{"formula": "MgZn3Te4 (magnesium zinc telluride)", "sg": "P3m1", "case": "(11-20) surface, film 6.5 angstroms in thickness", "xc": "DFT (LDA)", "EA [eV]": 3.37}
{"formula": "BeCdO2 (beryllium cadmium oxide)", "sg": "I-42d", "case": "(110) surface, film 9.8 angstroms in thickness", "xc": "r2SCAN+rVV10", "EA [eV]": 3.97}
{"formula": "Br4Cl2HfIn2 (110) surface", "sg": "C2/m", "case": "film 11.7 angstroms in thickness", "xc": "hybrid DFT (HSE06)", "EA [eV]": 3.33}
{"formula": "BeAg2SnS4 (beryllium silver tin sulfide)", "sg": "I-4", "case": "(100) surface, film 11.3 angstroms in thickness", "xc": "DFT (r2SCAN)", "EA [eV]": 3.96}